Simulation summary

HfO2:Ca (Pca2₁, 3.12% cation-site substitution, 1.56% of O sites vacant for charge balance), (001) film at -3% biaxial strain, one quasi-random Hf31CaO63 cell, single domain, axis 1 the long one and 3 along the polarization as counted from fluorite | DFT (LDA) (remark: not checked against measurements; functionals disagree widely) | d33,eff of a clamped film along the film normal -1.31 pm/V